DFT results

When Pm₂Cd₃F₁₂ [P3̄] is calculated with r2SCAN+rVV10, the cell volume per atom is 12.7 A^3/atom.
When Ga₄GeSb₂Te [I4̄2m] is calculated with r2SCAN+rVV10, the cell volume per atom is 27.3 A^3/atom.